Computed values

| compound | case | method | remark | initial-state In 1s binding-energy shift (relative to its element's mean in the defect-free film) [eV] | initial-state In 1s binding-energy shift (relative to the same atom without the defect) [eV] |
|---|---|---|---|---|---|
| amorphous indium gallium zinc oxide with an atomic ratio of In:Ga:Zn = 5:1:3 | In atom (with a share of the trapped electrons; neighbours O at 2.14, 2.19, 2.24 and 2.25 Å; nearest metal In at 2.91 Å; 2.26 Å from the defect) at an O vacancy holding one H (charge -1; as H on metal; the missing O was bonded to 2 In and 2 Zn; nearest metals Zn at 1.7 Å, Zn at 2.0 Å, In at 2.3 Å, In at 2.4 Å and Ga at 3.5 Å) | r²SCAN | not checked against measurements; a learned potential made the glass; it may ionize in a larger cell; metals trap two of the electrons, and in HSE06 such forms are almost never as stable as charge +1; without the cell's charged background, about 0.2 eV higher per unit of positive charge; with the core hole its sign may differ | 0.43 | 0.11 |
| amorphous indium gallium zinc oxide with an atomic ratio of In:Ga:Zn = 3:1:1 | In atom (bonded to 6 O; 3.89 Å from the defect) at interstitial H (charge +1; as a hydroxyl; nearest metals In at 2.3 Å, In at 2.6 Å, In at 2.7 Å, In at 2.9 Å and In at 3.3 Å) | r²SCAN | not checked against measurements; a learned potential made the glass; includes a lasting rearrangement of the glass; without the cell's charged background, about 0.2 eV higher per unit of positive charge; with the core hole its sign may differ | -0.04 | -0.15 |
| amorphous ternary oxide containing indium and zinc in a mole ratio of 5 to 1 | In atom (bonded to 5 O; 3.80 Å from the defect) at interstitial H (charge +1; as a hydroxyl; nearest metals In at 2.4 Å, In at 2.6 Å, Zn at 2.8 Å, In at 2.8 Å and In at 2.8 Å) | r²SCAN | not checked against measurements; a learned potential made the glass; without the cell's charged background, about 0.2 eV higher per unit of positive charge; with the core hole its sign may differ | -0.31 | 0.07 |
| amorphous ternary oxide containing indium and zinc in a mole ratio of 1 to 3 | In atom (bonded to 4 O; 3.94 Å from the defect) at an O vacancy holding one H (charge +1; as H on metal; the missing O was bonded to 1 In and 3 Zn; nearest metals Zn at 1.8 Å, Zn at 2.0 Å, In at 2.4 Å, Zn at 2.5 Å and Zn at 3.0 Å) | r²SCAN | not checked against measurements; a learned potential made the glass; without the cell's charged background, about 0.2 eV higher per unit of positive charge; with the core hole its sign may differ | 0.28 | 0.06 |
| amorphous ternary oxide containing indium and zinc in a mole ratio of 1 to 2 | In atom (bonded to 5 O; to 6 O without the defect; 2.55 Å from the defect) at an O vacancy (charge +2; the missing O was bonded to 2 In and 2 Zn; nearest metals Zn at 2.2 Å, In at 2.5 Å, In at 2.6 Å, Zn at 2.7 Å and Zn at 3.1 Å) | r²SCAN | not checked against measurements; a learned potential made the glass; without the cell's charged background, about 0.2 eV higher per unit of positive charge; with the core hole its sign may differ | 0.28 | 0.47 |
| amorphous In-Ga-Zn oxide (In:Ga:Zn = 10:1:1) | In atom (bonded to 6 O; to 5 O without the defect; 2.71 Å from the defect) at interstitial H (charge -1; as a hydroxyl; nearest metals In at 2.5 Å, In at 2.6 Å, In at 2.7 Å, In at 2.7 Å and In at 3.0 Å) | r²SCAN | not checked against measurements; a learned potential made the glass; it may ionize in a larger cell; metals trap two of the electrons, and in HSE06 such forms are almost never as stable as charge +1; includes a lasting rearrangement of the glass; without the cell's charged background, about 0.2 eV higher per unit of positive charge; with the core hole its sign may differ | -0.58 | -0.25 |
| amorphous ternary oxide containing indium and gallium in a mole ratio of 3 to 1 | In atom (bonded to 6 O; 3.63 Å from the defect) at interstitial H (charge -1; as H on metal; nearest metals In at 1.7 Å, In at 2.1 Å, In at 2.9 Å, Ga at 3.0 Å and In at 3.6 Å) | r²SCAN | not checked against measurements; a learned potential made the glass; usually not the lowest form at this charge; includes a lasting rearrangement of the glass; without the cell's charged background, about 0.2 eV higher per unit of positive charge; with the core hole its sign may differ | -0.10 | 0.16 |
| amorphous indium gallium zinc oxide with an atomic ratio of In:Ga:Zn = 2:1:1 | In atom (bonded to 7 O; 3.19 Å from the defect) at interstitial H (charge -1; as H on metal; nearest metals In at 1.8 Å, In at 2.1 Å, In at 2.8 Å, Ga at 3.1 Å and In at 3.2 Å) | r²SCAN | not checked against measurements; a learned potential made the glass; usually not the lowest form at this charge; without the cell's charged background, about 0.2 eV higher per unit of positive charge; with the core hole its sign may differ | 0.17 | 0.03 |
| amorphous ternary oxide containing indium and zinc in a mole ratio of 2 to 1 | In atom (bonded to 5 O; 3.74 Å from the defect) at an O vacancy holding one H (charge +1; as H on metal; the missing O was bonded to 4 In; nearest metals In at 1.9 Å, In at 2.4 Å, In at 2.4 Å, In at 2.8 Å and Zn at 3.5 Å) | r²SCAN | not checked against measurements; a learned potential made the glass; without the cell's charged background, about 0.2 eV higher per unit of positive charge; with the core hole its sign may differ | 0.34 | -0.03 |
| amorphous In-Ga-Zn oxide (In:Ga:Zn = 1:4:1) | In atom (bonded to 6 O; 3.93 Å from the defect) at an O vacancy (charge 0; the missing O was bonded to 2 Ga; nearest metals Ga at 1.7 Å, Ga at 1.7 Å, Zn at 2.7 Å, Ga at 2.9 Å and Zn at 3.1 Å) | r²SCAN | not checked against measurements; a learned potential made the glass; with the core hole its sign may differ | -0.31 | 0.01 |
| amorphous indium gallium zinc oxide with an atomic ratio of In:Ga:Zn = 4:1:1 | In atom (neighbours O at 2.14, 2.14, 2.15, 2.19 and 2.22 Å; H at 2.06 Å; nearest metal In at 3.19 Å; 2.06 Å from the defect) at an O vacancy holding one H (charge +1; as H on metal; the missing O was bonded to 3 In; nearest metals In at 2.1 Å, In at 2.2 Å, In at 2.2 Å, In at 3.0 Å and In at 3.5 Å) | r²SCAN | not checked against measurements; a learned potential made the glass; without the cell's charged background, about 0.2 eV higher per unit of positive charge; with the core hole its sign may differ | 0.43 | 0.48 |
| amorphous indium gallium zinc oxide with an atomic ratio of In:Ga:Zn = 1:1:2 | In atom (bonded to 5 O; 2.73 Å from the defect) at an O vacancy (charge +2; the missing O was bonded to 1 In and 2 Zn; nearest metals Zn at 2.0 Å, Zn at 2.4 Å, In at 2.7 Å, Ga at 3.1 Å and Ga at 3.5 Å) | r²SCAN | not checked against measurements; a learned potential made the glass; without the cell's charged background, about 0.2 eV higher per unit of positive charge; with the core hole its sign may differ | 0.37 | 0.28 |
| amorphous indium gallium zinc oxide with an atomic ratio of In:Ga:Zn = 1:1:4 | In atom (bonded to 5 O; 2.92 Å from the defect) at interstitial H (charge -1; as H on metal; nearest metals Zn at 1.6 Å, Zn at 1.7 Å, In at 2.9 Å, In at 2.9 Å and Zn at 3.0 Å) | r²SCAN | not checked against measurements; a learned potential made the glass; usually not the lowest form at this charge; without the cell's charged background, about 0.2 eV higher per unit of positive charge; with the core hole its sign may differ | 0.34 | 0.25 |
| non-crystalline In2O3 | In atom (bonded to 5 O; to 6 O without the defect; 2.34 Å from the defect) at an O vacancy (charge +2; the missing O was bonded to 4 In; nearest metals In at 2.3 Å, In at 2.5 Å, In at 2.5 Å, In at 2.7 Å and In at 3.7 Å) | r²SCAN | not checked against measurements; a learned potential made the glass; without the cell's charged background, about 0.2 eV higher per unit of positive charge; with the core hole its sign may differ | 0.03 | -0.09 |
| amorphous In-Ga oxide (In:Ga = 1:1) | In atom (with a share of the trapped electrons; neighbours O at 2.11, 2.18, 2.22 and 2.32 Å; nearest metal In at 2.96 Å; 2.6 Å from the defect) at interstitial H (charge -1; as a hydroxyl; nearest metals Ga at 2.4 Å, In at 2.5 Å, In at 2.6 Å, Ga at 3.1 Å and In at 3.2 Å) | r²SCAN | not checked against measurements; a learned potential made the glass; metals trap two of the electrons, and in HSE06 such forms are almost never as stable as charge +1; includes a lasting rearrangement of the glass; without the cell's charged background, about 0.2 eV higher per unit of positive charge; with the core hole its sign may differ | 0.29 | 0.40 |
| amorphous indium gallium zinc oxide with an atomic ratio of In:Ga:Zn = 3:2:1 | In atom (bonded to 5 O; to 6 O without the defect; 2.83 Å from the defect) at interstitial H (charge -1; as a hydroxyl; nearest metals In at 2.5 Å, In at 2.6 Å, Ga at 2.6 Å, In at 2.6 Å and In at 2.8 Å) | r²SCAN | not checked against measurements; a learned potential made the glass; it may ionize in a larger cell; metals trap two of the electrons, and in HSE06 such forms are almost never as stable as charge +1; without the cell's charged background, about 0.2 eV higher per unit of positive charge; with the core hole its sign may differ | 0.36 | 0.52 |
| amorphous indium gallium zinc oxide with an atomic ratio of In:Ga:Zn = 1:2:1 | In atom (bonded to 6 O; 3.52 Å from the defect) at an O vacancy with one H 3.9 Å away (charge -1; as H on metal; the missing O was bonded to 1 In, 2 Ga and 1 Zn; the metals nearest to the vacant site are Ga at 1.8 Å, In at 2.0 Å, In at 2.2 Å, Zn at 2.5 Å and In at 3.2 Å) | r²SCAN | not checked against measurements; a learned potential made the glass; the structure isn't a minimum in HSE06; metals trap two of the electrons, and in HSE06 such forms are almost never as stable as charge +1; without the cell's charged background, about 0.2 eV higher per unit of positive charge; with the core hole its sign may differ | 0.35 | 0.06 |
| amorphous ternary oxide containing indium and gallium in a mole ratio of 2 to 1 | In atom (bonded to 5 O; 3.11 Å from the defect) at interstitial H (charge +1; as a hydroxyl; nearest metals In at 2.5 Å, In at 2.6 Å, In at 2.8 Å, Ga at 2.8 Å and In at 3.1 Å) | r²SCAN | not checked against measurements; a learned potential made the glass; without the cell's charged background, about 0.2 eV higher per unit of positive charge; with the core hole its sign may differ | 0.26 | 0.15 |
| amorphous indium gallium zinc oxide with an atomic ratio of In:Ga:Zn = 2:1:2 | In atom (bonded to 4 O; 3.86 Å from the defect) at an O vacancy holding two H (charge 0; as two H on metals; the missing O was bonded to 3 In and 1 Zn; nearest metals In at 2.0 Å, Zn at 2.1 Å, In at 2.2 Å, In at 2.3 Å and Zn at 3.6 Å) | r²SCAN | not checked against measurements; a learned potential made the glass; with the core hole its sign may differ | 0.30 | -0.11 |
| amorphous In-Ga oxide (In:Ga = 1:2) | In atom (bonded to 6 O; to 5 O without the defect; 3.36 Å from the defect) at interstitial H (charge -1; as H on metal; nearest metals Ga at 1.5 Å, Ga at 2.8 Å, Ga at 3.0 Å, Ga at 3.3 Å and In at 3.4 Å) | r²SCAN | not checked against measurements; a learned potential made the glass; usually not the lowest form at this charge; without the cell's charged background, about 0.2 eV higher per unit of positive charge; with the core hole its sign may differ | 0.17 | -0.23 |
| amorphous In-Ga-Zn oxide (In:Ga:Zn = 1:3:2) | In atom (bonded to 5 O; 3.84 Å from the defect) at an O vacancy (charge +2; the missing O was bonded to 2 Ga; nearest metals Ga at 1.6 Å, Ga at 2.7 Å, Zn at 2.8 Å, Ga at 3.1 Å and In at 3.5 Å) | r²SCAN | not checked against measurements; a learned potential made the glass; includes a lasting rearrangement of the glass; without the cell's charged background, about 0.2 eV higher per unit of positive charge; with the core hole its sign may differ | -0.07 | 0.12 |
| amorphous In-Ga-Zn oxide (In:Ga:Zn = 2:1:3) | In atom (bonded to 5 O; to 4 O without the defect; 2.52 Å from the defect) at interstitial H (charge -1; as a hydroxyl; nearest metals In at 2.5 Å, In at 2.5 Å, Zn at 2.9 Å, In at 2.9 Å and Zn at 3.0 Å) | r²SCAN | not checked against measurements; a learned potential made the glass; metals trap two of the electrons, and in HSE06 such forms are almost never as stable as charge +1; includes a lasting rearrangement of the glass; without the cell's charged background, about 0.2 eV higher per unit of positive charge; with the core hole its sign may differ | -0.12 | -0.39 |
| amorphous indium gallium zinc oxide with an atomic ratio of In:Ga:Zn = 2:3:1 | In atom (bonded to 5 O; 3.57 Å from the defect) at an O vacancy holding two H (charge +2; as one H on metal and a hydroxyl; the missing O was bonded to 2 In and 2 Ga; nearest metals Ga at 1.9 Å, Ga at 2.4 Å, In at 2.5 Å, In at 3.0 Å and In at 3.4 Å) | r²SCAN | not checked against measurements; a learned potential made the glass; without the cell's charged background, about 0.2 eV higher per unit of positive charge; with the core hole its sign may differ | 0.33 | 0.14 |
| amorphous ternary oxide containing indium and gallium in a mole ratio of 1 to 5 | In atom (bonded to 6 O; 3.89 Å from the defect) at an O vacancy (charge 0; the missing O was bonded to 1 In and 2 Ga; nearest metals Ga at 1.5 Å, Ga at 1.7 Å, In at 2.2 Å, Ga at 3.5 Å and Ga at 3.6 Å) | r²SCAN | not checked against measurements; a learned potential made the glass; with the core hole its sign may differ | -0.49 | -0.05 |